DFT results

PET-MAD-S 1.6 (machine-learned potential) run on Ti2TaC2Si (P63mc, #186) finished: lowest Γ-point phonon frequency excluding acoustic modes (imaginary reported as negative) = 61.32 1/cm